the gas-phase ligand exchange GeCl(CH3)3 + Al(CH3)3 → Ge(CH3)4 + Al(CH3)2Cl by r²SCAN-D4//ωB97X-D3(BJ) (remark: not checked against measurements) → activation enthalpy at 298 K (from separated reactants, singlet path) 55.4 kJ/mol
the gas-phase oxygen transfer NbHCp2 + N2O → NbH(O)Cp2 + N2 by PW6B95-D3(BJ)//ωB97X-D3(BJ) (remark: the same calculation in ωB97M-V missed its lab check on activation energies; a far lower saddle may exist) → activation enthalpy at 298 K (from separated reactants, singlet path) -56.6 kJ/mol
protolysis reaction RhCl₃(g) + CH₃C(O)OH(g) → Rh(CH₃C(O)O)Cl₂(g) + HCl(g) by ωB97M-V//ωB97X-D3(BJ) (remark: this method missed its lab check on activation energies; the saddle lies below the separated products; a ground state's spin is unsure) → activation enthalpy at 298 K (from separated reactants, singlet path) -37.8 kJ/mol
gas-phase oxidative-addition pathway from Pt(CH₃)₂(CO) + N₂H₄ to Pt(CH₃)₂(NH₂)₂(CO) by ωB97M-V//ωB97X-D3(BJ) (remark: this method missed its lab check on activation energies; spin-contaminated) → activation enthalpy at 298 K (from separated reactants, singlet path) 141.2 kJ/mol
the gas-phase oxidative addition Rh(EtCp) + CH3OH → RhH(CH3O)(EtCp) by PBE0-D3(BJ)//ωB97X-D3(BJ) (remark: the same calculation in ωB97M-V missed its lab check on activation energies) → activation enthalpy at 298 K (from separated reactants, singlet path) -4.9 kJ/mol
protolytic elimination of CH₃CHCH₂ from Mo(CH₂CHCH₂)₄ + N₂H₄ to form Mo(CH₂CHCH₂)₃(NH₂NH) in the gas phase by PBE0-D3(BJ)//ωB97X-D3(BJ) (remark: the same calculation in ωB97M-V missed its lab check on activation energies) → activation enthalpy at 298 K (from separated reactants, singlet path) 80.4 kJ/mol
gas-phase protolysis Pt(CH3)3Cp + PH3 → Pt(CH3)2(PH2)Cp + CH4 by PBE0-D3(BJ)//ωB97X-D3(BJ) (remark: the same calculation in ωB97M-V missed its lab check on activation energies) → activation enthalpy at 298 K (from separated reactants, singlet path) 145.5 kJ/mol
ligand redistribution SiHCl₃(g) + GeH₄(g) → SiH₂Cl₂(g) + GeH₃Cl(g) by PW6B95-D3(BJ)//ωB97X-D3(BJ) (remark: not checked against measurements) → activation enthalpy at 298 K (from separated reactants, singlet path) 186.0 kJ/mol